First-principles data

crystal, space group, case, theory, remark, result
hafnium diboride, P6/mmm, "zinc diffusion via vacancies, replacing hafnium, with a hafnium-site vacancy as its partner", PBEsol on r2SCAN geometries, not checked against measurements; an upper bound; activation energies built on it missed their lab check, migration barrier (within the (001) plane) 4.99 eV; upper bound on the migration barrier (in all three dimensions) 9.06 eV; top of the highest hop in which the guest moves (above the lowest guest-vacancy pair) 0.08 eV
Ti2AlC, P6_3/mmc, Ir_i migration, r²SCAN, not checked against measurements, migration barrier (within the (001) plane) 0.66 eV; upper bound on the migration barrier (in all three dimensions) 7.68 eV; solution energy at the highest saddle (against bulk Ir) 0.21 eV
diffusion of the pair of substitutional W and a vacancy on Si sites in bulk MnP-type NiSi, -, -, RPBE, not checked against measurements, migration barrier 1.16 eV
Ta2AlC, P63/mmc, Fe migration by the interstitial mechanism, optB86b-vdW on r2SCAN geometries, not checked against measurements, migration barrier (within the (001) plane) 0.40 eV; upper bound on the migration barrier (in all three dimensions) 5.61 eV; solution energy at the highest saddle (against bulk Fe) 1.91 eV
diffusion of the Co vacancy along the Σ11 (113)[1-10] symmetric tilt grain boundary in fluorite CoSi2, -, -, r²SCAN, not checked against measurements; may depend on the cell's width, "migration barrier (along [33-2]) 3.45 eV; migration barrier in the easiest direction minus the bulk's -0.57 eV; migration barrier in the easiest direction minus the bulk's, plus the segregation energy -2.31 eV"
copper dialuminide, I4/mcm, "calcium diffusion via vacancies, replacing aluminum, with an aluminum-site vacancy as its partner", PBEsol on r2SCAN geometries, not checked against measurements; an upper bound; activation energies built on it missed their lab check, migration barrier (within the (110) plane) 1.95 eV; upper bound on the migration barrier (in all three dimensions) 2.38 eV; top of the highest hop in which the guest moves (above the lowest guest-vacancy pair) 1.43 eV
zinc-blende InP, F-43m, "Cr migration by the interstitial mechanism, path: the lowest for long-range travel, charge +1", r²SCAN, -, migration barrier 0.78 eV
dinickel silicide, Pnma, "tungsten diffusion via vacancies, at a Ni lattice site with a paired Ni vacancy, cell axes ordered b < a < c", PBEsol on r2SCAN geometries, not checked against measurements; activation energies built on it missed their lab check, migration barrier (along [010]) 1.83 eV; upper bound on the migration barrier (in all three dimensions) 2.34 eV; top of the highest hop in which the guest moves (above the lowest guest-vacancy pair) 1.68 eV
Pd2Si, P-62m, "In migration by the vacancy mechanism, on Pd's site, paired with a vacancy of Pd", r²SCAN, not checked against measurements; activation energies built on it missed their lab check, migration barrier (within the (001) plane) 1.37 eV; upper bound on the migration barrier (in all three dimensions) 1.81 eV; top of the highest hop in which the guest moves (above the lowest guest-vacancy pair) 1.37 eV
trimolybdenum silicide, Pm-3n, "gallium diffusion via vacancies, replacing molybdenum, with a molybdenum-site vacancy as its partner", r²SCAN, not checked against measurements; an upper bound; activation energies built on it missed their lab check, migration barrier (in all three dimensions) 2.39 eV; top of the highest hop in which the guest moves (above the lowest guest-vacancy pair) 0.95 eV
C-type scandium oxide, -, "vacancy-assisted diffusion of substitutional fluorine on oxygen sites, path: the lowest for long-range travel, charge +1", PBEsol, not checked against measurements, migration barrier 2.02 eV
Ti2AlN, P6_3/mmc, "hafnium diffusion via vacancies, replacing aluminum, with an aluminum-site vacancy as its partner", optB86b-vdW on r2SCAN geometries, not checked against measurements; an upper bound; activation energies built on it missed their lab check, migration barrier (within the (001) plane) 0.77 eV; top of the highest hop in which the guest moves (above the lowest guest-vacancy pair) 0.49 eV
diffusion of the pair of substitutional Ru and a vacancy on Al sites along the Σ5 (210)[001] symmetric tilt grain boundary in L12 Al3Sc, -, -, RPBE, not checked against measurements; may depend on the cell's width, "migration barrier (along [1-20]) 2.39 eV; migration barrier in the easiest direction minus the bulk's -0.32 eV; migration barrier in the easiest direction minus the bulk's, plus the segregation energy -2.09 eV"
fluorite calcium fluoride, -, "Zn_i migration, path: the lowest for long-range travel, charge 0", HSE06, an unconfirmed saddle; not checked against measurements, migration barrier 1.10 eV; migration volume (positive if pressure raises the barrier) 3.5 Å³; slope of the migration barrier with tensile biaxial strain in the (001) plane (minimum over orientations) -53 meV/%; slope of the migration barrier with tensile biaxial strain in the (001) plane (maximum over orientations) -13 meV/%; slope of the migration barrier with tensile strain under uniaxial stress along [110] (minimum over orientations) -56 meV/%; slope of the migration barrier with tensile strain under uniaxial stress along [110] (maximum over orientations) 29 meV/%
molybdenum phosphide, P-6m2, In_i migration, r²SCAN, not checked against measurements, "migration barrier (within the (001) plane) 2.14 eV; migration barrier (in all three dimensions) 2.70 eV; solution energy at the highest saddle (against bulk In) 9.98 eV; energy of the true interstitial above the lowest form, where it takes a host atom's site 2.01 eV; migration barrier as a true interstitial, never resting on a host atom's site 0.68 eV"
tantalum nitride, P-62m, "calcium diffusion via vacancies, replacing tantalum, with a tantalum-site vacancy as its partner", PBEsol on r2SCAN geometries, not checked against measurements; activation energies built on it missed their lab check, migration barrier (within the (001) plane) 3.86 eV; upper bound on the migration barrier (in all three dimensions) 4.21 eV; top of the highest hop in which the guest moves (above the lowest guest-vacancy pair) 1.60 eV